mBEEF run on chalcopyrite cadmium silicon arsenide in I-42d, tetragonal, (100) biaxial strain, ε = -1% finished: volume = 23.7 Å³ per atom
r²SCAN run on Pb2Ti3O8 in C2/m, monoclinic finished: hole effective mass (harmonic mean over directions) = 0.664 m_e
HSE06 run on MnCoF6 in R-3, rhombohedral (remark: not the ground state) finished: net magnetic moment μ = 0.75 μB/atom
r²SCAN run on TlMnF6 in R-3, on the lattice of TlCoF6 (remark: doubtful: the run may have ended in a false, metastable or unconverged electronic or spin state) finished: net magnetic moment μ = 0.25 μB/atom
PBEsol+DMFT run on Pd5SbGe in P4/mmm finished: computed E_g = 0.00 eV
DD-RSH-CAM run on Ga4Se3S5 in P1, +1.2% biaxial strain in the (001) plane finished: computed E_g = 2.19 eV
HSE06 run on In2AlAsSb2 in I-4m2, tetragonal, (001) biaxial strain, ε = +1.5% finished: computed direct gap E_g,dir = 0.607 eV
EAM (force field) run on CuAg in P-6m2, hexagonal finished: G_H = 33.20 GPa, E_VRH = 90.75 GPa, elastic modulus C11 = 160.8 GPa, elastic modulus C12 = 100.9 GPa, elastic modulus C13 = 80.23 GPa, elastic modulus C33 = 175.6 GPa
BLYP run on AlBN2 in P3m1, trigonal finished: volume = 8.5 Å³ per atom
r²SCAN run on La3YIn4S12 in Pm, monoclinic finished: mean electronic dielectric constant ε_∞ = 7.345, direction-averaged n(0) = 2.710
optB88-vdW run on W2IrRu in P4/mmm, tetragonal finished: volume = 15.2 Å³ per atom
HSE06 run on Na3AlGa2O6 in C2/m, monoclinic finished: computed E_g = 5.47 eV
rev-vdW-DF2 run on MgRhZn in Amm2, orthorhombic, (100) biaxial strain, ε = +1% finished: computed E_g = 0.00 eV
SevenNet-l3i5+D3(BJ) (machine-learned potential) run on AsPO2F6 in P-1, triclinic finished: B_0 = 11 GPa
MS2 run on HfNbSi2C4 in P3m1, trigonal, (0001) biaxial strain, ε = -1.5% finished: D(E) averaged from about 0.2 eV below to about 0.2 eV above E_F = 0.381 states/eV per atom
LDA run on Ba2IrZnO6 in Fm-3m, +1% biaxial strain in the (001) plane (remark: not the ground state) finished: net magnetic moment μ = 0.20 μB/atom
r²SCAN run on Pb3Hf2SnO9 in P3m1, trigonal, lattice fixed to that of Pb3Hf2TiO9 finished: computed direct gap E_g,dir = 3.506 eV
MS-PBEl run on TiIrAs in P-62m, hexagonal finished: D(E) averaged from about 0.2 eV below to about 0.2 eV above E_F = 0.719 states/eV per atom
SCAN run on ZrRh3 in Pm-3m, cubic, lattice fixed to that of TiRh3 finished: computed E_g = 0.00 eV
GGA-PBEsol run on CsTl2BiF6 in R3, rhombohedral (remark: without LO-TO splitting) finished: ω_max(Γ) = 420 1/cm
HSE06 run on Ba2MoO4 in I4/mmm finished: computed E_g = 0.00 eV
LDA+U run on CoPt3O6 in Cmmm, orthorhombic, at 2 gigapascals (remark: not the ground state) finished: volume = 10.7 Å³ per atom
r²SCAN run on Hf3ZrO2S2 in P3m1, trigonal finished: D(E) averaged from about 0.2 eV below to about 0.2 eV above E_F = 0.323 states/eV per atom
GGA-PBEsol run on Li3AgBr4 in I-42m, tetragonal finished: effective mass of electrons = 0.37 m_e
GGA-PBEsol run on MoRuIrO6 in P3m1, trigonal, (0001) biaxial strain, ε = -0.5% finished: net magnetic moment μ = 0.20 μB/atom
WC run on AuNiIn in F-43m, cubic, lattice fixed to that of AuAgIn finished: net magnetic moment μ = 0.00 μB/atom
HSE06 run on GeSi5C5Sn in P3m1, trigonal, (0001) biaxial strain, ε = +0.8% finished: computed E_g = 0.00 eV
OFR2 run on ordered Zr0.25Hf0.75C in Pmmm, orthorhombic finished: E_f = -1.12 eV atom⁻¹
GGA-PBEsol run on MgCd2O3 in Immm, orthorhombic finished: crystallographic density D_x = 6.904 g/cm3, mean nearest-neighbour (NN) spacing = 2.222 angstrom, lattice parameter along the a axis = 3.190 angstrom, b = 4.595 angstrom, lattice parameter c = 9.749 angstrom, ⟨d_NN⟩ (Cd site, 6-fold coordination) = 2.332 angstrom
HSE06 run on ordered MgSe0.25Te0.75 in I-42m, tetragonal, +1.6% biaxial strain in (001), no Poisson relaxation finished: computed direct gap E_g,dir = 2.948 eV
MS1 run on KTlH2I4 in I422, tetragonal finished: volume = 35.9 Å³ per atom
r²SCAN run on TiWN2 in Pmmn, orthorhombic finished: computed E_g = 0.00 eV